When an Al atom (bonded to 7 Ti at 2.72 to 2.90 Å, 1 Al at 2.74 Å and 1 Hf at 3.35 Å; bonded to the added Al; in the electrode's outer plane) at Al on Ti's site (in the electrode's outer plane) in a stack of m-phase HfO2(001) contacted on both sides by Ti3AlC(001) is calculated with PBEsol ΔSCF on r²SCAN geometries (remark: atoms' shifts narrowly missed their lab check; one small model of the interface; the stack's own moments are left out; the frozen core made Al's shifts 12% off in test molecules), the core-level Al 2p binding-energy shift (relative to the same atom without the defect) is 0.19 eV, the initial-state part of the Al 2p shift (relative to the same atom without the defect) is 0.17 eV and the final-state (screening) part of the Al 2p shift (relative to the same atom without the defect) is 0.02 eV.

When the (O_As–O_As) defect complex in aluminum arsenide (charge +2, atom: Al with 2 O at 1.89 Å and 2 As at 2.58 Å, 1.9 Å from the defect) is calculated with r²SCAN ΔSCF (remark: such values missed their lab check, which had only other elements; one k-point can split like atoms by about 0.3 eV), the core-level Al 2p binding-energy shift (relative to the perfect crystal) is 2.25 eV, the initial-state part of the Al 2p shift (relative to the perfect crystal) is 1.88 eV and the final-state (screening) part of the Al 2p shift (relative to the perfect crystal) is 0.37 eV.

We ran PBEsol ΔSCF on HSE06+D3(BJ) geometries on an Al atom (bonded to 4 O at 1.71 to 1.86 Å; 1.7 Å from the defect's centre; 1.9 Å into the amorphous Al2O3 from the interface) at an O dangling bond (backed by two Al) (charge -1; 1.6 Å into the amorphous Al2O3 from the interface) in a stack of a-Al2O3/ML-MoS2 (remark: atoms' shifts narrowly missed their lab check; one small model of the interface; the frozen core made Al's shifts 12% off in test molecules) and found that its core-level Al 2p binding-energy shift (relative to the same atom without the defect) is -1.36 eV, its initial-state part of the Al 2p shift (relative to the same atom without the defect) is -1.32 eV and its final-state (screening) part of the Al 2p shift (relative to the same atom without the defect) is -0.04 eV.

When the (Al_Si–Ti_Hf) defect complex in hafnon (hafnium silicate) (charge -1, atom: Al with 4 O at 1.72 to 1.75 Å, part of the defect) is calculated with PBEsol ΔSCF on r²SCAN geometries (remark: such values missed their lab check, which had only other elements), the core-level Al 2p binding-energy shift (relative to Al on Si's site at charge -1) is 0.17 eV.

We ran r²SCAN ΔSCF on an Al atom (bonded to 4 O at 1.83 to 1.92 Å and 1 W at 3.22 Å; 2.0 Å from the defect's centre; 2.8 Å into the amorphous Al2O3 from the electrode's outer plane) at an O vacancy (1.4 Å outside the electrode's outer plane) in a stack of a-Al2O3 between two W(110) contacts (6.2 extra O/nm²) (remark: atoms' shifts narrowly missed their lab check; one small model of the interface; the stack has a lower, rebuilt form; the frozen core made Al's shifts 12% off in test molecules) and found that its core-level Al 2p binding-energy shift (relative to the same atom without the defect) is -0.63 eV.

We ran PBEsol ΔSCF on HSE06 geometries on an Al atom (bonded to 5 O at 1.76 to 2.22 Å; 2.4 Å from the defect's centre; 4.2 Å into the amorphous Al2O3 from the interface) at an O vacancy (charge +2; 3.0 Å into the amorphous Al2O3 from the interface) in a stack of ZrO2 on Al2O3 (both amorphous) (remark: atoms' shifts narrowly missed their lab check; one small model of the interface; includes a wider rearrangement of the stack; the frozen core made Al's shifts 12% off in test molecules) and found that its core-level Al 2p binding-energy shift (relative to the same atom without the defect) is 0.80 eV, its initial-state part of the Al 2p shift (relative to the same atom without the defect) is 0.88 eV and its final-state (screening) part of the Al 2p shift (relative to the same atom without the defect) is -0.08 eV.

We ran PBEsol ΔSCF on r²SCAN geometries on the (Al_Hf–Ti_Hf) defect complex in monoclinic hafnium oxide (charge -1, atom: Al with 6 O at 1.85 to 2.12 Å, part of the defect) (remark: such values missed their lab check, which had only other elements) and found that its core-level Al 2p binding-energy shift (relative to Al on Hf's site at charge -1) is 0.00 eV.

We ran HSE06 ΔSCF on r²SCAN geometries on O on N's site next to Zn on Al's site in wurtzite AlN [P63mc] (charge 0, atom: Al with 1 O at 1.87 Å and 3 N at 1.87 to 1.88 Å, 1.9 Å from the defect) (remark: such values missed their lab check, which had only other elements) and found that its core-level Al 2p binding-energy shift (relative to the perfect crystal) is 0.62 eV.